C10H10ClCrNO3 (space group P-1) / r2SCAN+rVV10 shifted to the HSE06 gap / direct-transition absorption onset at α = 1 × 10⁴ cm⁻¹: 3.30 eV / calculated absorption onset relative to the band gap: 0.03 eV / direct-transition absorption onset at α = 10 × 10⁴ cm⁻¹: 3.83 eV / 589 nm absorption coefficient due to k-conserving transitions: 0.00 per μm / theoretical maximum power conversion efficiency of a 0.5 μm thick solar cell from direct absorption: 2.0 %
alpha-Hg3S2Cl2 / r2SCAN+rVV10 / Hg 5d electron count per atom (filled states): 9.9 / Hg 5d-band center vs. VBM (occupied states): -5.54 eV / S 3p electron count per atom (filled states): 4.7 / S 3p-band center vs. VBM (occupied states): -2.12 eV / Cl 3p electron count per atom (filled states): 5.7 / Cl 3p-band center vs. VBM (occupied states): -1.46 eV
Ta4Rh5Ga (space group Pmmm) / DFT-r2SCAN / color coordinate L*: 79 / a* value: 1 / b* coordinate in CIELAB colour space: 1 / CIELAB chroma: 1
NaAg3HfSe4 (space group P-43m) / r2SCAN + spin-orbit coupling / split-off energy Δso: 0.059 eV / spin splitting of the valence band: 0.00 meV / CB spin splitting: 0.00 meV
Ag2Sn3Se6 (space group C2/m) / DFT-r2SCAN / mean energy of the filled selenium 4p states measured from the Fermi level: -3.26 eV
K2Pa2Te5 (space group Cmce) / r2SCAN+rVV10 / depth of the other spin channel's band edge below the valence band maximum: 0.50 eV / fully spin-polarised energy range at the bottom of the conduction band: 0.39 eV
Fr2Sn(NH2)6 (space group P-3) / DFT-r2SCAN / dNN(N–H): 1.02 Å / dNN(Sn–N): 2.19 Å / dNN(Fr–N): 3.26 Å
C22H12F8N6NiO2 (space group P-1) / r2SCAN+rVV10 / Ni 3d electron count per atom (filled states): 8.5 / Ni 3d-band center vs. VBM (occupied states): -1.15 eV / C 2p electron count per atom (filled states): 2.3 / C 2p-band center vs. VBM (occupied states): -5.97 eV / O 2p electron count per atom (filled states): 4.6 / O 2p-band center vs. VBM (occupied states): -4.30 eV